Calculated properties

gallium(III) selenide in I4<sub>1</sub>md, no. 109 / r2SCAN+rVV10 / average on-site harmonic force constant for gallium: 162 N/m / average on-site harmonic force constant for selenium: 132 N/m
CaTa<sub>4</sub>O<sub>11</sub> in P6<sub>3</sub>22, no. 182 / r2SCAN / highest thickness-shear piezoelectric coupling K²: 0.1 % / maximum e<sub>31</sub>,f: 0.27 C/m2 / maximum energy harvesting figure of merit: 0.3 GPa